Calculated properties

r2SCAN with HSE06 band edges gives Zr_{Ca} in alpha-CaF2 (dopant-favourable growth limit, (Δμ_Zr, Δμ_Ca) = (0, -2.43) eV with respect to the elements) (remark: not checked against measurements) an E_form at the VBM (q = -1) of 10.52 eV and an E_form at the VBM (q = -2) of 19.41 eV.